Compound, Case, Functional, Remark, Distance covered in the barrier-crossing hop [Å], max net atomic shift over the hop (glass atoms only) [Å], Single-jump Ea from the less stable side (coarser settings) [eV], "Diffusion barrier of that individual hop from its more stable site, with coarser settings [eV]"
amorphous TiSi2O6, "one triplet O2 molecule, at one cell's bottleneck, in a ring of 1 Ti, 7 Si and 8 O atoms, centred 1.69 Å from the nearest atom of the undisturbed glass, closest contact O to O 2.51 Å", r²SCAN+rVV10, a learned potential made the glass; the search can miss sites where the gas takes an electron or reacts, 6.0, 0.7, 0.76, 0.90